First-principles data

[r2SCAN meta-GGA] tetragonal PdRhTa2 (No. 139): reflectivity at 450 nm = 54 %, reflectivity at 550 nm = 65 %, reflectivity at 633 nm = 63 %, reflectivity at 650 nm = 63 %
[r2SCAN+rVV10 shifted to the HSE06 gap] monoclinic Sc2TlI6 (No. 12): refractive index for 589 nm light polarised parallel to the b-axis = 1.51, refractive index at 589 nm for light polarized at 33° to a = 2.13, principal refractive index at 589 nm (axis inclined 34° to c) = 2.26